Calculated properties

aqueous [Ca(C4H5O6)(H2O)7]⁺, square antiprismatic, singlet, ligand bound by 1 carboxyl O, protonated at alcohol O ×2 and carboxyl O; ligand, in any protonation state: L-tartrate
functional: ωB97M-V/SMD//B3LYP-D4 with no outer waters
Wiberg bond order from Ca to the ligand's carboxyl O: 0.07
lowest Wiberg bond order from Ca to water: 0.05
highest Wiberg bond order from Ca to water: 0.06